Computed values

Cd₃Zn₃S₂Se₄ (Cm), Al_Zn defect (site 2 of 3), substitution level 1/9
functional: LDA
remark: doubtful: it includes the strain energy of another functional's geometry
substitution energy: 0.5 eV

Ti₃HfCN₃ (Pm-3m), Sn_Hf defect, substitution level 1/4
functional: PET-MAD-S 1.6 (machine-learned potential)
substitution energy: 6.2 eV

PdGa₅ (I4/mcm), Ni_Pd defect, substitution level 1/4
functional: LDA
remark: doubtful: it includes the strain energy of another functional's geometry
substitution energy: 0.4 eV

orthorhombic Pt₃Si, Zn_Pt defect (site 2 of 2), substitution level 1/24
functional: LDA
remark: doubtful: it includes the strain energy of another functional's geometry
substitution energy: 0.3 eV

InSb (P3m1), Sn substituting for Sb, 1 in 18
functional: HSE06
remark: doubtful
substitution energy: 1.1 eV

Cr₄VTe₈ (P-3m1), As_Te defect (4-fold site), substitution level 1/16
functional: HSE06
remark: doubtful: it includes the strain energy of another functional's geometry
substitution energy: 1.3 eV

Hg₃Zn₂Te₅ (Cm), Ga_Zn defect, substitution level 1/6
functional: PET-OMat-S (machine-learned potential)
substitution energy: 0.4 eV

SrCaSn2Te4 (P2/m), Ge substituting for Sn (site 1 of 2), 1 in 8
functional: HSE06
remark: doubtful: it includes the strain energy of another functional's geometry
substitution energy: 0.8 eV

Fe₂Al₃Si (Fd-3m), Ni_Si defect, substitution level 1/4
functional: optPBE-vdW
substitution energy: 0.9 eV

zinc blende ZnS, Mn_Zn defect, substitution level 1/16
functional: HSE06
substitution energy: -0.4 eV

Sr₃CaIrO₆ (R-3c), F_O defect, substitution level 1/24
functional: HSE06
remark: doubtful: it includes the strain energy of another functional's geometry
substitution energy: -1.4 eV

Y3Sc2InN6 (Cm), P substituting for N (next to 2 In, 3 Sc and 1 Y), 1 in 12
functional: r²SCAN+D3(BJ)
substitution energy: 2.1 eV

Ba₄Au₂AsP (P2/m), Te_P defect, substitution level 1/4
functional: r²SCAN+D3(BJ)
substitution energy: -1.4 eV

WC-type MoC, Rh_Mo defect, substitution level 1/18
functional: PET-OMat-S (machine-learned potential)
substitution energy: 2.1 eV

Ba₂SrCa (Cm), Hf_Ca defect, substitution level 1/9
functional: HSE06
remark: doubtful: a missing or small moment may come from starting with too little spin, or none
substitution energy: 3.1 eV

baddeleyite-type TiO2 (P21/c), Cu substituting for Ti, 1 in 8
functional: r2SCAN
substitution energy: 10.2 eV

Ir3Si (I4/mcm), Zn substituting for Si, 1 in 8
functional: r²SCAN-L
remark: doubtful: it includes the strain energy of another functional's geometry
substitution energy: 1.7 eV

Sr₅Ga₅Bi (P-6m2), Pb_Bi defect, substitution level 1/4
functional: r2SCAN
substitution energy: 0.5 eV

Ga₈Te₄Se₃S (P1), I_Se defect (site 2 of 3), substitution level 1/6
functional: SevenNet-l3i5+D3(BJ) (machine-learned potential)
substitution energy: 0.2 eV

Mg₆CdZnO₈ (Cmmm), Ca_Mg defect (site 2 of 2), substitution level 1/12
functional: mBEEF
remark: doubtful: it includes the strain energy of another functional's geometry
substitution energy: 0.5 eV

BeHgS₂ (R3m), Al_Hg defect, substitution level 1/13
functional: PBEsol
remark: doubtful
substitution energy: -1.6 eV

V₂Ru₃ (I4/mmm), Mn_V defect, substitution level 1/10
functional: HSE06
substitution energy: 0.6 eV

Ga₇P₃As₄ (R3), Cd_Ga defect (site 3 of 3), substitution level 1/14
functional: PET-OMAD-S (machine-learned potential)
substitution energy: 1.1 eV

AlB2-type MnB2 (P6/mmm), Zn substituting for Mn, 1 in 8
functional: r2SCAN
substitution energy: 2.9 eV

ScZrRh2 (Fm-3m), In substituting for Zr, 1 in 8
functional: HSE06
substitution energy: -0.2 eV

InGaAlAs3 (C2), Bi substituting for As (next to 1 Al, 1 Ga and 2 In), 1 in 18
functional: r²SCAN+rVV10
remark: doubtful: it includes the strain energy of another functional's geometry
substitution energy: 1.3 eV

AuAg2Sn (I-4m2), Pt substituting for Ag (site 1 of 2), 1 in 16
functional: LDA
remark: doubtful: it includes the strain energy of another functional's geometry
substitution energy: -0.4 eV

TaSi₄C₅ (P3m1), Bi_Ta defect, substitution level 1/4
functional: r²SCAN-L
remark: doubtful: it includes the strain energy of another functional's geometry
substitution energy: 4.2 eV

TiPt₆Sn (P4/mmm), In_Sn defect, substitution level 1/4
functional: r2SCAN
substitution energy: -0.6 eV

stannite-type Cu2ZnSnS4, Re substitutional on Sn, on 1 of 5 sublattice sites
functional: PET-OMat-S (machine-learned potential)
substitution energy: 1.9 eV

TiVMo₆ (P4/mmm), Sn_V defect, substitution level 1/4
functional: r2SCAN
substitution energy: 1.4 eV

γ′-TaCo₃, Mg_Ta defect, substitution level 1/8
functional: optB86b-vdW
remark: doubtful: it includes the strain energy of another functional's geometry
substitution energy: 2.1 eV